Computed values

compound & space group & theory & shear modulus μ [GPa] & modulus of elasticity [GPa] & Poisson's ratio σ & crystal density [g/cm³] & inverse volume compressibility [GPa] & universal anisotropy index A^U \\
\hline
SrZrTeO6 & P-31c, no. 163 & r2SCAN & 44.7 & 116 & 0.30 & 5.00 & 82.7 & 1.1 \\
Ca2Co2Ge2C & C2/m, no. 12 & r2SCAN & 51.7 & 128 & 0.24 & 5.09 & 80.3 & 0.55 \\
P-copper tungsten sulfide & - & r2SCAN+rVV10 & 19.1 & 47.2 & 0.23 & 4.85 & 22.9 & 3.6 \\
Ba4Cu3Zn & Pmm2, no. 25 & r2SCAN & 7.9 & 19.5 & 0.23 & 4.69 & 9.2 & 3.5 \\